First-principles data

When Nb on W's site in scheelite SrWO4 (I41/a) is calculated with r2SCAN with HSE06 band edges (remark: further charges may be stable), the no-phonon line energy for electron trapping by the defect in charge state 0 is 4.27 eV, the reorganization energy for electron capture by the q = 0 defect is 1.09 eV, the mean energy of the phonons coupled to electron capture by a center of charge 0 is 58 meV, the S (Huang–Rhys, lower bound) for e⁻ capture at q = 0 is 19.0, the classical barrier for nonradiative electron capture in the 0 charge state is 2.30 eV and the emission peak energy for radiative electron capture in charge state 0 is 3.18 eV.

When the V_Sb defect in hexagonal Ba2Li2SbAs (No. 187) (defect formation energy minimized over growth conditions) is calculated with r2SCAN+rVV10 with HSE06 band edges (remark: further charges may be stable), the energy of defect formation with the Fermi level at the gap centre is 0.04 eV.